DFT results

Q: What does PBE+D3(BJ) give for Hf2S2SeTe (space group P3m1) (+1.2% biaxial strain in the (0001) plane)?
A: The relative change in the (0001) interplanar spacing is -0.649 %.